Simulation summary

## oxygen vacancy in amorphous In–Sn–Zn–O (In:Sn:Zn = 4:1:1), averaged across sites, EF at the CBM, relative to half the O2 energy
HSE06 (relaxed in HSE06) results
remark: a learned potential made the glass; not checked against measurements
formation energy (charge +2): 1.90 eV

## H adatom on Cl-precovered (8.9 per nm²), Si-terminated IrSi(011) (axes b < a < c), lateral cell area: 1.57 nm²
optB88-vdW//rev-vdW-DF2 results
remark: the same calculation in rev-vdW-DF2 missed its lab check on clean surfaces
formation energy (against H2(g)): -0.43 eV
change in adsorption energy from the clean surface (positive if weaker): -0.14 eV

## CH3O adsorbed on Mo(110) precovered with 7.1 CO per nm², 1.12 nm² cell
rev-vdW-DF2 results
remark: this method missed its lab check on clean surfaces
formation energy (against CH4(g), H2O(g) and H2(g)): -0.52 eV
change in adsorption energy from the clean surface (positive if weaker): 0.01 eV

## As_In defect near the interface between HfO2 and In-terminated InAs(001), 3.5 Å into the InAs from interface 2, the lower cation-terminated (001) face of InAs against HfO2, at a site bonded to 4 As, Fermi level at the VBM of InAs, against grey As and tetragonal In
HSE06 hybrid DFT results
remark: one site in one model; a hybrid's energy for a metal is a doubtful reference; not checked against measurements
formation energy (charge +2): 1.03 eV
formation energy (charge +1): 1.62 eV
formation energy (charge 0): 2.07 eV

## an O vacancy near the interface of SiO2 on Si0.75Ge0.25(110) strained to Si, 2.6 Å into the amorphous SiO2 from interface 2, at a site bonded to 2 Si, Fermi level at the VBM of Si0.75Ge0.25, against O2 molecules
HISS results
remark: one site in one model; the carrier is trapped on other atoms nearby; its rebonding leaves an atom further out short of a bond; not checked against measurements
formation energy (charge +1): 6.50 eV

## atomic H adsorbed on Al/Sc-terminated Al3Sc(111) precovered with 6.0 I per nm², 1.16 nm² cell
RPBE//rev-vdW-DF2 results
remark: the same calculation in rev-vdW-DF2 missed its lab check on clean surfaces
formation energy (against H2(g)): -0.13 eV
change in adsorption energy from the clean surface (positive if weaker): 0.18 eV

## COOH adsorbed on Ru(0001) precovered with 0.6 cymene per nm², 1.59 nm² cell, cymene: p-cymene
r2SCAN+rVV10//rev-vdW-DF2 results
remark: the same calculation in rev-vdW-DF2 missed its lab check on clean surfaces
formation energy (against H2O(g), CH4(g) and H2(g)): 0.98 eV

## atomic hydrogen on the Ni-terminated (100) surface of δ-Ni2Si (lattice axes b < a < c), precovered with 9.6 SiCl per nm², lateral cell area: 1.05 nm²
optB88-vdW//rev-vdW-DF2 results
remark: the same calculation in rev-vdW-DF2 missed its lab check on clean surfaces; an adsorbed state may be short-lived
formation energy (against H2(g)): 0.36 eV
change in adsorption energy from the clean surface (positive if weaker): 0.57 eV